At the r²SCAN+rVV10 level, zinc blende GaN with Mg on 4.17% of the cation sites and Ge on 4.17% of the cation sites (stress-free, one quasi-random Ga44Mg2Ge2N48 cell) shows an effective coordination number of nitrogen of 4.0 and a mean interatomic distance from N to its bonded neighbors of 1.943 Å.
At the r²SCAN+rVV10 level, Mg-Zr co-doped h-BN-like AlN (16.7% Mg, 16.7% Zr of cation sites), constrained to be planar (in-plane lattice fixed to that of wurtzite (0001) at -2% biaxial strain, one Al₃₂Mg₈Zr₈N₄₈ special quasirandom structure) shows an effective coordination number of nitrogen of 3.3 and a mean interatomic distance from N to its bonded neighbors of 1.848 Å.
At the r²SCAN+rVV10 level, layered hexagonal (held flat) Al0.67Sc0.33N with Hf on 4.17% of the cation sites and C on 4.17% of the anion sites (stress-free, one quasi-random Al30Sc16Hf2C2N46 cell) shows an effective coordination number of nitrogen of 4.5, a mean interatomic distance from N to its bonded neighbors of 2.025 Å, an effective coordination number of carbon of 4.8 and a mean interatomic distance from C to its bonded neighbors of 2.046 Å.